Computed values

Formula & Symmetry & Functional & Result \\
\hline
Mg$_2$HgI$_4$ & R$\bar{3}$m & r²SCAN+rVV10 & density 5.148 g/cm3; average nearest-neighbor distance ⟨d$_{NN}$⟩ 3.061 Å; a 4.128 Å; c 49.61 Å; mean distance between the magnesium site and the 6 closest atoms 2.915 Å \\
RaBi2O6 & P-31m & r2SCAN & density 7.522 g/cm3; average nearest-neighbor distance ⟨d$_{NN}$⟩ 2.193 Å; a 5.623 Å; c 5.965 Å; mean distance between the bismuth site and the 6 closest atoms 2.116 Å \\